DFT results

compound & space group & theory & superconducting temperature by anisotropic Eliashberg theory [K] \\
\hline
orthorhombic BaCd2 & No. 74 & anisotropic Eliashberg theory in PBEsol & 0.0 \\